## gas-phase reaction WOI → WO + I
RPBE//PBE0-D3(BJ) results
remark: not checked against measurements; spin-orbit coupling is treated only roughly; a ground state's spin is unsure
reaction enthalpy at 298 K: 293.1 kJ/mol